{"formula": "Mn2Ga2Se5", "sg": "P-3m1, No. 164", "case": "at T = 300 K", "xc": "r2SCAN+rVV10", "lattice thermal conductivity (a) [W/(m K)]": 4.0, "lattice thermal conductivity (b) [W/(m K)]": 4.0, "lattice thermal conductivity (c) [W/(m K)]": 0.85}
{"formula": "Ru4Si3", "sg": "Pnma", "case": "at 300 K", "xc": "r²SCAN", "remark": "metallic, and in good metals electrons carry most of the heat; the lattice part leaves out scattering by electrons, so may be too high", "lattice thermal conductivity (a) [W/(m K)]": 3.4, "lattice thermal conductivity (b) [W/(m K)]": 3.8, "lattice thermal conductivity (c) [W/(m K)]": 2.9}
{"formula": "dolomite-type BaSn(BO3)2", "case": "at T = 600 K", "xc": "r²SCAN", "lattice thermal conductivity (a) [W/(m K)]": 2.6, "lattice thermal conductivity (b) [W/(m K)]": 2.6, "lattice thermal conductivity (c) [W/(m K)]": 1.2}
{"formula": "AgCoO2", "sg": "P63/mmc", "case": "at 300 K", "xc": "r2SCAN+U", "lattice thermal conductivity [W/(m K)]": 80, "isotopically pure lattice thermal conductivity [W/(m K)]": 82, "lattice thermal conductivity in 100 nm grains [W/(m K)]": 42, "lattice thermal diffusivity [mm²/s]": 29, "isochoric heat capacity [MJ/(m³ K)]": 2.78, "heat capacity weighted anharmonic linewidth percent of frequency": 0.40}
{"formula": "MgNi2O4", "sg": "I41/a, No. 88", "case": "at T = 300 K", "xc": "r2SCAN+U", "lattice thermal conductivity [W/(m K)]": 23, "isotopically pure lattice thermal conductivity [W/(m K)]": 23, "lattice thermal conductivity in 100 nm grains [W/(m K)]": 12, "lattice thermal diffusivity [mm²/s]": 7.5, "isochoric heat capacity [MJ/(m³ K)]": 3.04, "heat capacity weighted anharmonic linewidth percent of frequency": 0.92}
{"formula": "MgBeSn2As4", "sg": "I-4, No. 82", "case": "at T = 300 K", "xc": "r2SCAN+rVV10", "lattice thermal conductivity (a) [W/(m K)]": 16, "lattice thermal conductivity (b) [W/(m K)]": 16, "lattice thermal conductivity (c) [W/(m K)]": 15}
{"formula": "molybdic anhydride", "sg": "Pna21, No. 33", "case": "at T = 600 K", "xc": "r²SCAN", "lattice thermal conductivity [W/(m K)]": 3.0, "isotopically pure lattice thermal conductivity [W/(m K)]": 3.0, "lattice thermal conductivity in 100 nm grains [W/(m K)]": 2.8, "lattice thermal diffusivity [mm²/s]": 1.1, "isochoric heat capacity [MJ/(m³ K)]": 2.75, "heat capacity weighted anharmonic linewidth percent of frequency": 4.9}
{"formula": "YPaS4", "sg": "C2/m, No. 12", "case": "at T = 600 K", "xc": "r2SCAN+rVV10", "lattice thermal conductivity (a) [W/(m K)]": 1.8, "lattice thermal conductivity (b) [W/(m K)]": 5.9, "lattice thermal conductivity (c) [W/(m K)]": 4.4}